DFT results

Ti3B8O6N8 (P21)
functional: DFT-r2SCAN
density: 2.87 g/cm³
energy above competing phases: 66 meV/atom
cohesive energy: 6.75 eV/atom

Ir2CuP2Cl (I4/mmm, #139)
functional: DFT-r2SCAN
density: 8.46 g/cm³
cohesive energy: 4.91 eV/atom
states at Fermi level: 0.368 per eV per atom

PbCd5O4(BO3)2 (Pnma, #62)
functional: DFT-r2SCAN
density: 6.94 g/cm³
energy above competing phases: 1 meV/atom
cohesive energy: 4.35 eV/atom

Ni2Ga2Ge (P-3m1, #164)
functional: DFT-r2SCAN
density: 7.99 g/cm³
energy above competing phases: 51 meV/atom
cohesive energy: 4.08 eV/atom
states at Fermi level: 0.27 per eV per atom

La3Cu3Sb4 (I-43d, #220)
functional: DFT-r2SCAN
density: 7.52 g/cm³
energy above competing phases: -5 meV/atom
cohesive energy: 4.32 eV/atom

CoNiPt4 (P3m1)
functional: DFT-r2SCAN
density: 17.64 g/cm³
energy above competing phases: 55 meV/atom
cohesive energy: 5.44 eV/atom
states at Fermi level: 0.79 per eV per atom

LiCa3ErO5 (C2, #5)
functional: r2SCANh
density: 4.78 g/cm³
energy above competing phases: 43 meV/atom

Y3NTe3 (Pnma, #62)
functional: r2SCAN+rVV10
density: 5.75 g/cm³
energy above competing phases: 39 meV/atom
cohesive energy: 5.37 eV/atom

CaMg8Hg22RuSe32 (P-42m, #111)
functional: r2SCAN+rVV10
density: 6.71 g/cm³
energy above competing phases: 91 meV/atom
cohesive energy: 2.51 eV/atom
states at Fermi level: 0.00 per eV per atom

yavapaiite-type BaZr(PO4)2
functional: DFT-r2SCAN
density: 3.85 g/cm³
cohesive energy: 6.18 eV/atom

MgRe2N4 (P6_3/mmc, #194)
functional: DFT-r2SCAN
density: 9.42 g/cm³
energy above competing phases: 94 meV/atom
cohesive energy: 5.59 eV/atom

Cu6As2Se (P4/nmm, #129)
functional: DFT-r2SCAN
density: 7.91 g/cm³
energy above competing phases: 53 meV/atom
cohesive energy: 3.52 eV/atom
states at Fermi level: 0.29 per eV per atom

ZrFeP (P-62m), no spin
functional: DFT-r2SCAN
density: 7.11 g/cm³
cohesive energy: 5.47 eV/atom
states at Fermi level: 0.785 per eV per atom

Hf4Zr2N5 (C2/m, #12)
functional: DFT-PBEsol
density: 11.61 g/cm³
energy above competing phases: 13 meV/atom
states at Fermi level: 0.40 per eV per atom

Nb31VGe15B (P1, #1)
functional: DFT-r2SCAN
density: 8.29 g/cm³
energy above competing phases: 26 meV/atom
cohesive energy: 6.09 eV/atom
states at Fermi level: 0.36 per eV per atom

Ir3BeSi2 (P-3m1)
functional: DFT-r2SCAN
density: 14.35 g/cm³
energy above competing phases: 239 meV/atom
cohesive energy: 6.25 eV/atom
states at Fermi level: 0.58 per eV per atom